Q: What does r²SCAN give for In2PSb (11-20) (R-3m) (thickness t = 8.0 Å)?
A: The density of states within about 0.2 eV of the Fermi energy is 0.392 states/eV per atom.

Task: estimate the GGA-PBEsol result for α-Zr (11-20) (thickness t = 9.7 Å).
Answer: density of states within about 0.2 eV of the Fermi energy 1.130 states/eV per atom

Q: What does LDA give for TiNbB2 (010) (Amm2) (thickness t = 4.9 Å)?
A: The density of states within about 0.2 eV of the Fermi energy is 0.992 states/eV per atom.

Q: What does GGA-PBE give for Ta4SeS (P4mm)?
A: The density of states within about 0.2 eV of the Fermi energy is 0.515 states/eV per atom.

Q: What does WC give for the (010) surface of TiSi (Cmmm) (10.3 Å film)?
A: The density of states within about 0.2 eV of the Fermi energy is 0.715 states/eV per atom.

Q: What does GGA-PBE give for MnP-type NiGe (001) (thickness t = 5.7 Å)?
A: The density of states within about 0.2 eV of the Fermi energy is 0.512 states/eV per atom.

Task: estimate the rVV10 result for a free-standing 2D crystal of MoReS3Se (Pm) (3 ML).
Answer: density of states within about 0.2 eV of the Fermi energy 0.537 states/eV per atom

Q: What does GGA-PBE give for HfTaC2 (10-10) (R-3m) (thickness t = 3.7 Å)?
A: The density of states within about 0.2 eV of the Fermi energy is 0.332 states/eV per atom.

Task: estimate the LDA result for Mn3Al (110) (Fm-3m) (thickness t = 4.0 Å) (remark: not the ground state; doubtful).
Answer: density of states within about 0.2 eV of the Fermi energy 1.133 states/eV per atom, spin polarization near E_F -5.16 % and maximum site-projected spin moment 2.153 μB

Q: What does GGA-PBE give for a (001) film of TaC (about 9 Å thick, with Zr for the outermost Ta)?
A: The density of states within about 0.2 eV of the Fermi energy is 0.241 states/eV per atom.

Task: estimate the GGA-PBE result for RhCo (11-20) (P-6m2) (thickness t = 5.3 Å).
Answer: density of states within about 0.2 eV of the Fermi energy 1.312 states/eV per atom, spin polarization near E_F -59.81 % and maximum site-projected spin moment 2.074 μB

Q: What does GGA-PBEsol give for Mo2GeSi3 (010) (Amm2) (thickness t = 6.8 Å)?
A: The density of states within about 0.2 eV of the Fermi energy is 0.625 states/eV per atom.

Task: estimate the LDA result for NiSb2 (001) (Pnnm) (thickness t = 11.7 Å).
Answer: density of states within about 0.2 eV of the Fermi energy 0.530 states/eV per atom

Q: What does r²SCAN give for LiAlPI (R3m) (remark: doubtful)?
A: The density of states within about 0.2 eV of the Fermi energy is 0.060 states/eV per atom.

Q: What does GGA-PBE give for a slab cut parallel to the (001) plane of LuBi (roughly 12 angstroms thick)?
A: The density of states within about 0.2 eV of the Fermi energy is 0.133 states/eV per atom.

Q: What does GGA-PBEsol give for CoNi (110) (P4/mmm) (thickness t = 6.9 Å)?
A: The density of states within about 0.2 eV of the Fermi energy is 1.355 states/eV per atom, the spin polarization near E_F is -76.07 % and the maximum site-projected spin moment is 1.903 μB.

Q: What does GGA-PBEsol give for BaNi2AsP (I4mm)?
A: The density of states within about 0.2 eV of the Fermi energy is 0.752 states/eV per atom.

Task: estimate the LDA result for a free-standing 2D crystal of Hf2As2BrI (Pmm2) (1 layer thick) (remark: doubtful).
Answer: density of states within about 0.2 eV of the Fermi energy 0.096 states/eV per atom

Q: What does GGA-PBEsol give for V2HfTa2C5 (Imm2)?
A: The density of states within about 0.2 eV of the Fermi energy is 0.427 states/eV per atom.

Task: estimate the GGA-PBEsol result for LaB6 (110) (Pm-3m) (thickness t = 11.7 Å).
Answer: density of states within about 0.2 eV of the Fermi energy 0.209 states/eV per atom

Task: estimate the PBE+D3(BJ) result for a free-standing 2D crystal of TaMoSe4 (C2/m) (2 ML).
Answer: density of states within about 0.2 eV of the Fermi energy 0.588 states/eV per atom

Q: What does GGA-PBE give for AgCuIn4 (100) (I422) (thickness t = 13.8 Å)?
A: The density of states within about 0.2 eV of the Fermi energy is 0.453 states/eV per atom.

Q: What does GGA-PBEsol give for Pt3Al (101) (I4/mcm) (thickness t = 6.7 Å)?
A: The density of states within about 0.2 eV of the Fermi energy is 0.761 states/eV per atom.

Task: estimate the LDA result for CoNi2Si6 (100) (I4/mmm) (thickness t = 7.6 Å).
Answer: density of states within about 0.2 eV of the Fermi energy 0.271 states/eV per atom